Within r²SCAN, TiMo3C2N2 (space group P3m1) is found to have a total magnetic moment per atom of 0.10 Bohr magnetons per atom.
Within HSE06, Au3Y3SeS5 (space group R3) is found to have a computed band gap of 0.84 eV.
Within MACE-MPA-0 (machine-learned potential), GaAl4P5 (space group I-4m2) is found to have a VRH shear modulus G of 43.68 GPa, a modulus of elasticity (Hill average) of 113.2 GPa, an elastic stiffness constant C11 of 162.1 GPa, an elastic stiffness constant C12 of 40.42 GPa, an elastic stiffness constant C13 of 74.76 GPa and an elastic stiffness constant C33 of 128.7 GPa.
Within PBEsol, LiSbS2 (space group C2/c) is found to have a formation energy from the elements of -0.73 eV atom⁻¹.